Computed values

Crystal & Symmetry & Theory & Remark & E_mix (ref. Ge3SiO8 and Zr3SiO8, both P2/m) [meV/atom] \\
\hline
Zr2GeSiO8 & P2/m & CHGNet 0.3.0 (machine-learned potential) & doubtful: the cell and its end members may not have kept one structure & 18.86 \\